DFT results

formula  space group  system  method  remark  result
ordered MoS1.4Se0.2Te0.4  Cm  -  rev-vdW-DF2  -  me* 0.70 m_0
TaNb2VN4  P-6m2  -  optB86b-vdW  -  D(E) averaged from about 0.4 eV below to about 0.4 eV above EF 0.180 states/eV per atom
Rh-Cu compound RhCu5  C2/m  -  PBEsol  without LO-TO splitting  ω_max(Γ) 263 1/cm
Mo3SeTe7V  P3m1  Bi substituting for Te (site 6 of 7), 1/21 substitution  HSE06  -  calculated HOMO-LUMO gap 0.000 eV; total magnetic moment per cell 4 Bohr magnetons; largest on-site spin moment 1.751 Bohr magnetons
PdAu4In  C2/m  neutral In vacancy, 36-atom cell, from the pure elements  PET-OMAD-S (machine-learned potential)  -  E_f 1.40 eV
Sc2Ni3Si (scandium nickel silicide)  P6_3/mmc  (10-10) face, film 12.8 angstroms in thickness  r2SCAN+rVV10  -  surface energy per unit area 2.23 J/m2
BaI2O6  C2/c  Cs substituting for Ba, 1/4 substitution  r2SCAN  -  substitutional energy 5.95 eV
As2Ge2Te5  P-3m1  Nb substituting for As, 1/8 substitution  r2SCAN50  -  total magnetic moment per cell 2 Bohr magnetons; largest on-site spin moment 1.719 Bohr magnetons